Simulation summary

crystal; space group; method; lattice constant a [Å]; lattice constant c [Å]; density [g/cm³]; mean distance to the nearest neighbour [Å]
Sr2ZrSnO6; I4/m; DFT-PBEsol; 5.710; 8.240; 5.949; 2.165